Computed values

fluorinated w-ZnO(10-10) (11.9 F/nm²), ligand transfer F* + SiHCl(CH3)2 → H* + SiFCl(CH3)2, which hands H to a top Zn atom (originally bonded to 4 F and 1 O), cell area 1.34 nm² by transition-state theory on rev-vdW-DF2//r2SCAN+rVV10 (remark: r2SCAN+rVV10 missed its lab check on barriers; other bonds change too; the surface is metastable, as it has a lower form) -> log10 of the rate of crossing the barrier in s⁻¹ (from the gas at 1 Torr, per free site, 150 °C) -1.9, log10 of the rate of crossing the barrier in s⁻¹ (from the gas at 1 Torr, per free site, 250 °C) -1.4, log10 of the rate of crossing the barrier in s⁻¹ (from the gas at 1 Torr, per free site, 350 °C) -1.1, log10 of the rate constant of crossing the barrier in s⁻¹ (from the adsorbed state, 150 °C) 5.7, log10 of the rate constant of crossing the barrier in s⁻¹ (from the adsorbed state, 250 °C) 7.0, log10 of the rate constant of crossing the barrier in s⁻¹ (from the adsorbed state, 350 °C) 7.9
Si0.5Ge0.5(100)-(2×1), with one Cl on each dimer atom, etch step (*Ge)(*Si)(*SiCl)GeCl + HCl(g) → (*Si)(*SiCl)GeCl2 + *GeH (HCl breaking the Ge-Ge back bond), at the Ge that starts bonded to Cl at 2.16, Si at 2.40, Si at 2.47 and Ge at 2.44 Å, whose 2.44 Å bond breaks, 1.22 nm² cell by transition-state theory on HSE06-D3(BJ)//r2SCAN+rVV10 with a ωB97M-V cluster correction (remark: r2SCAN+rVV10 missed its lab check on barriers; a lower path may exist; one random arrangement of the alloy) -> log10 of the rate of crossing the barrier in s⁻¹ (from the gas at 1 Torr, per free site, 25 °C) -32.1, log10 of the rate of crossing the barrier in s⁻¹ (from the gas at 1 Torr, per free site, 250 °C) -17.2, log10 of the rate of crossing the barrier in s⁻¹ (from the gas at 1 Torr, per free site, 600 °C) -9.1, log10 of the rate constant of crossing the barrier in s⁻¹ (from the adsorbed state, 25 °C) -25.4
amorphous SiO2 with 4.1 F/nm², ligand transfer F* + SiCl4 → Cl* + SiFCl3, which hands Cl to a top Si atom (originally bonded to 3 O and 1 F), cell area 1.45 nm² by transition-state theory on rev-vdW-DF2//r2SCAN+rVV10 (remark: r2SCAN+rVV10 missed its lab check on barriers; one patch of a glass that a learned potential made) -> log10 of the rate of crossing the barrier in s⁻¹ (from the gas at 1 Torr, per free site, 150 °C) -18.8, log10 of the rate of crossing the barrier in s⁻¹ (from the gas at 1 Torr, per free site, 250 °C) -15.0, log10 of the rate of crossing the barrier in s⁻¹ (from the gas at 1 Torr, per free site, 350 °C) -12.4, log10 of the rate constant of crossing the barrier in s⁻¹ (from the adsorbed state, 150 °C) -12.4, log10 of the rate constant of crossing the barrier in s⁻¹ (from the adsorbed state, 250 °C) -7.8, log10 of the rate constant of crossing the barrier in s⁻¹ (from the adsorbed state, 350 °C) -4.6
β-phase Si3N4(0001) with surface group densities of 6.0 nm⁻² (NH2) and 6.0 nm⁻² (NH), reaction N-HfCl(NH2)2* + NH3 → N-Hf(NH2)3* + HCl (co-reactant's ligand exchange; following N-H* + HfCl4 → N-HfCl3* + HCl and then N-HfCl3* + NH3 → N-HfCl2(NH2)* + HCl and then N-HfCl2(NH2)* + NH3 → N-HfCl(NH2)2* + HCl; the grafted Hf is bonded to one N and three NH2 of the surface), surface supercell of 1.50 nm² by transition-state theory on ωB97M-V//r2SCAN+rVV10 (remark: r2SCAN+rVV10 missed its lab check on barriers; the products lie above the transition state) -> log10 of the rate of crossing the barrier in s⁻¹ (from the gas at 1 Torr, per free site, 100 °C) -3.8, log10 of the rate of crossing the barrier in s⁻¹ (from the gas at 1 Torr, per free site, 200 °C) -2.5, log10 of the rate of crossing the barrier in s⁻¹ (from the gas at 1 Torr, per free site, 300 °C) -1.7, log10 of the rate of crossing the barrier in s⁻¹ (from the gas at 1 Torr, per free site, 400 °C) -1.0, log10 of the rate constant of crossing the barrier in s⁻¹ (from the adsorbed state, 100 °C) 0.6, log10 of the rate constant of crossing the barrier in s⁻¹ (from the adsorbed state, 200 °C) 2.9
unpassivated, adsorbate-free Si(001) surface, 2×1, reaction SiH3CH3(g) → SiH3* + CH3* (dissociative adsorption; the two halves go to the two atoms of one dimer) at whichever two nearby dimer atoms give the lowest path (bare Si and bare Si), surface supercell of 2.36 nm² by transition-state theory on RPBE//r2SCAN+rVV10 (remark: r2SCAN+rVV10 missed its lab check on barriers) -> log10 of the rate of crossing the barrier in s⁻¹ (from the gas at 1 Torr, per free site, 400 °C) -9.3, log10 of the rate of crossing the barrier in s⁻¹ (from the gas at 1 Torr, per free site, 600 °C) -6.7, log10 of the rate of crossing the barrier in s⁻¹ (from the gas at 1 Torr, per free site, 800 °C) -5.1, log10 of the rate of crossing the barrier in s⁻¹ (from the gas at 1 Torr, per free site, 1000 °C) -4.0
otherwise H-covered 4H-SiC(000-1) with bilayer steps, reaction PH3(g) → PH2* + H* (dissociative adsorption) at two neighbouring atoms of a step's edge (bare Si and bare Si), 2.62 nm² cell by transition-state theory on RPBE//r2SCAN+rVV10 (remark: r2SCAN+rVV10 missed its lab check on barriers; a barrierless path may exist; a spin crossing wasn't calculated; a structure isn't fully relaxed; its electronic state is in doubt) -> log10 of the rate of crossing the barrier in s⁻¹ (from the gas at 1 Torr, per free site, 1100 °C) 1.6, log10 of the rate of crossing the barrier in s⁻¹ (from the gas at 1 Torr, per free site, 1350 °C) 1.9, log10 of the rate of crossing the barrier in s⁻¹ (from the gas at 1 Torr, per free site, 1600 °C) 2.0
a-AlOF, ligand transfer F* + AlCl(CH3)2 → Cl* + AlF(CH3)2, which hands Cl to a top Al atom (originally bonded to 4 F and 2 O), cell area 1.39 nm² by transition-state theory on RPBE//r2SCAN+rVV10 (remark: r2SCAN+rVV10 missed its lab check on barriers; a higher saddle may lie on the way; a lower path may exist; one site of one small amorphous model; the barrier may be largely the molecule's release from another site; the products lie above the transition state; the starting site has a lower form) -> log10 of the rate of crossing the barrier in s⁻¹ (from the gas at 1 Torr, per free site, 250 °C) -16.8, log10 of the rate of crossing the barrier in s⁻¹ (from the gas at 1 Torr, per free site, 350 °C) -14.3, log10 of the rate constant of crossing the barrier in s⁻¹ (from the adsorbed state, 150 °C) -11.5, log10 of the rate constant of crossing the barrier in s⁻¹ (from the adsorbed state, 250 °C) -6.9, log10 of the rate constant of crossing the barrier in s⁻¹ (from the adsorbed state, 350 °C) -3.9
clean Si(001)-(2×1) with a subsurface As atom under the reaction site, reaction SiH4(g) → SiH3* + H* (dissociative adsorption) at the two atoms of one dimer (bare Si and bare Si), surface supercell of 2.36 nm² by transition-state theory on HSE06-D3(BJ)//r2SCAN+rVV10 (remark: r2SCAN+rVV10 missed its lab check on barriers; its electronic state is in doubt) -> log10 of the rate of crossing the barrier in s⁻¹ (from the gas at 1 Torr, per free site, 400 °C) 2.8, log10 of the rate of crossing the barrier in s⁻¹ (from the gas at 1 Torr, per free site, 600 °C) 2.9, log10 of the rate of crossing the barrier in s⁻¹ (from the gas at 1 Torr, per free site, 800 °C) 3.0, log10 of the rate of crossing the barrier in s⁻¹ (from the gas at 1 Torr, per free site, 1000 °C) 3.0, log10 of the rate constant of crossing the barrier in s⁻¹ (from the adsorbed state, 400 °C) 9.2, log10 of the rate constant of crossing the barrier in s⁻¹ (from the adsorbed state, 600 °C) 10.0
(100) HfF4 with one additional HfF4 unit, ligand transfer F* + BCl3 → Cl* + BFCl2, which hands Cl to the added Hf atom (originally bonded to 6 F), cell area 1.52 nm² by transition-state theory on rev-vdW-DF2//r2SCAN+rVV10 (remark: r2SCAN+rVV10 missed its lab check on barriers; a higher saddle may lie on the way) -> log10 of the rate of crossing the barrier in s⁻¹ (from the gas at 1 Torr, per free site, 150 °C) 2.4, log10 of the rate of crossing the barrier in s⁻¹ (from the gas at 1 Torr, per free site, 250 °C) 2.1, log10 of the rate of crossing the barrier in s⁻¹ (from the gas at 1 Torr, per free site, 350 °C) 1.9, log10 of the rate constant of crossing the barrier in s⁻¹ (from the adsorbed state, 150 °C) 9.9, log10 of the rate constant of crossing the barrier in s⁻¹ (from the adsorbed state, 250 °C) 10.7, log10 of the rate constant of crossing the barrier in s⁻¹ (from the adsorbed state, 350 °C) 11.3
monolayer h-BN, reaction HfCl4 → HfCl3* + Cl* (dissociative adsorption), simulation cell of area 1.35 nm² by transition-state theory on r2SCAN+rVV10 (remark: this method missed its lab check on barriers; the saddle may be that of another motion) -> log10 of the rate of crossing the barrier in s⁻¹ (from the gas at 1 Torr, per free site, 100 °C) -31.7, log10 of the rate of crossing the barrier in s⁻¹ (from the gas at 1 Torr, per free site, 200 °C) -25.0, log10 of the rate of crossing the barrier in s⁻¹ (from the gas at 1 Torr, per free site, 300 °C) -20.6, log10 of the rate of crossing the barrier in s⁻¹ (from the gas at 1 Torr, per free site, 400 °C) -17.5, log10 of the rate constant of crossing the barrier in s⁻¹ (from the adsorbed state, 100 °C) -25.0, log10 of the rate constant of crossing the barrier in s⁻¹ (from the adsorbed state, 200 °C) -17.3
clean GaN(10-10), with one Sc atom in the nearest like top site that isn't bonded to the site, reaction NH3(g) → NH2* + H* (dissociative adsorption; NH2 goes to the Ga atom and H to the N atom) at two bonded surface atoms (bare Ga and bare N), 1.32 nm² cell by transition-state theory on rev-vdW-DF2//r2SCAN+rVV10 (remark: r2SCAN+rVV10 missed its lab check on barriers) -> log10 of the rate of crossing the barrier in s⁻¹ (from the gas at 1 Torr, per free site, 1100 °C) 4.7
Ge(100)-(2×1), with one OH and one H on each dimer, and every OH on the same side of the row, reaction O-H* + MoO2Cl2 → O-MoO2Cl* + HCl (first ligand exchange), 1.28 nm² cell by transition-state theory on RPBE//r2SCAN+rVV10 (remark: r2SCAN+rVV10 missed its lab check on barriers) -> log10 of the rate of crossing the barrier in s⁻¹ (from the gas at 1 Torr, per free site, 200 °C) -8.1, log10 of the rate of crossing the barrier in s⁻¹ (from the gas at 1 Torr, per free site, 300 °C) -6.7, log10 of the rate of crossing the barrier in s⁻¹ (from the gas at 1 Torr, per free site, 400 °C) -5.7